Calculated properties

Q: What does mTASK give for a tellurium atom occupying a scandium lattice site in thortveitite (Sc2Si2O7) in C2/m, No. 12 (1 of 8 replaced)?
A: The total spin moment ms of the cell is 1 μB and the largest local spin magnetic moment μ_spin is 0.548 μB.

Q: What does r2SCAN meta-GGA give for a tungsten atom occupying a cobalt lattice site in cubic Mn-Co-Al compound Mn2CoAl in F-43m, No. 216 (x_W = 25%) (remark: doubtful)?
A: The total spin moment ms of the cell is 29 μB and the largest local spin magnetic moment μ_spin is 3.704 μB.

Task: estimate the BEEF-vdW result for a lead atom occupying an indium lattice site in rhombohedral yttrium thallium indium bromide YTl2InBr6 in R3, No. 146 (1 of 4 replaced).
Answer: total spin moment ms of the cell 1 μB and largest local spin magnetic moment μ_spin 0.276 μB

Task: estimate the r2SCAN meta-GGA result for neutral antisite arsenic on the gallium sublattice (site 3 of 7) in monoclinic gallium aluminum arsenide Ga7AlAs8 in Cm, No. 8 (48-site supercell).
Answer: total spin moment ms of the cell 0.000 μB and largest local spin magnetic moment μ_spin 0.000 μB

Task: estimate the TASK result for a neutral Ir interstitial in Mg2IrInO6 in R3 (40-atom cell) (remark: not the ground state).
Answer: total spin moment ms of the cell 3 μB and largest local spin magnetic moment μ_spin 0.745 μB

Q: What does GGA-PBEsol give for Ir substituting for Ni in L12 PtNi3 in Pm-3m (1 in 24) (remark: doubtful: two programs disagree under PBEsol)?
A: The total spin moment ms of the cell is 17.46 μB.

Task: estimate the AM05 result for a neutral N interstitial in Ca3AsP2 in P-62m (36-atom cell) (remark: doubtful: the moment doesn't fit the electron count, so bands are partly filled on this k-mesh).
Answer: total spin moment ms of the cell 0.747 μB and largest local spin magnetic moment μ_spin 0.120 μB

Task: estimate the r2SCAN+D3(BJ) result for a neutral Hf interstitial in VHf3TaS10 in P3m1 (45-atom cell) (remark: doubtful).
Answer: total spin moment ms of the cell 3.405 μB

Q: What does GGA-PBEsol give for Se substituting for Cl in Ag2ZnCl4 in I-4 (12.5% Se)?
A: The total spin moment ms of the cell is 1 μB.

Task: estimate the r2SCAN meta-GGA result for a neutral manganese vacancy (site 2 of 2) in tetragonal Na2MnSiSe4 in P-4, No. 81 (32-site supercell).
Answer: total spin moment ms of the cell 5 μB and largest local spin magnetic moment μ_spin 4.473 μB

Q: What does r2SCAN+D3(BJ) give for an arsenic atom occupying a sulfur lattice site (next to 3 Ca and 3 Sb) in rhombohedral Ca3Sb2S4Te2 in R-3m, No. 166 (1 of 16 replaced)?
A: The total spin moment ms of the cell is 1 μB and the largest local spin magnetic moment μ_spin is 0.195 μB.

Q: What does PBEsol+SOC give for C substituting for O (next to 1 Al and 1 Si) in sillimanite (Al2SiO5) in Pnma (1 in 20)?
A: The total spin moment ms of the cell is 2 μB, the largest local spin magnetic moment μ_spin is 0.788 μB and the maximum absolute local orbital moment is 0.000 μB.